Compound	Symmetry	System	Functional	Remark	Formation energy [eV/atom]	experimental value
MnCo₂Pd	P4mm	-	PBEsol	doubtful: it includes the strain energy of another functional's geometry	0.1	-
Fe4Se3Te	Pmm2	-	SevenNet-l3i5 (machine-learned potential)	-	-0.1	-
Sn3SSeTe	C2	C2 order with 57% unlike pairs	PET-OMat-S (machine-learned potential)	-	-0.4	-
Ga₆P₅As	Cm	-	PBEsol	-	-0.4	-
NiBr₂	P3̄m1	initial structure: 1T (octahedral)	LDA	doubtful: it includes the strain energy of another functional's geometry	-0.6	formation enthalpy -212 kJ/mol (CdI2 type)
Sr₃AlN₃	P6₃/m	-	PET-OMat-S (machine-learned potential)	-	-0.8	-
InGaSb2	C222	-	r2SCAN+D4	doubtful: it includes the strain energy of another functional's geometry	0.0	-
InAl₅P₆	P3m1	-	RPBE	-	-0.6	-
CsLiO	P63/mmc	-	PBE	-	-1.2	-
InGaSeTe₂	R3m	-	MACE-MPA-0 (machine-learned potential)	doubtful: it includes the strain energy of another functional's geometry	-0.3	-
BiGaO₃	Pm3̄m	-	optB88-vdW	-	-1.5	-
In₃AlP₃Sb	Pmm2	-	PBEsol	-	-0.2	-